{"compound": "triclinic MgIn10SnTe12Se6", "space_group": "P1", "method": "r²SCAN+rVV10", "density [g/cm^3]": 5.40, "decomposition energy (negative if stable) [meV atom⁻¹]": 52, "cohesive energy Ec [eV atom⁻¹]": 3.09}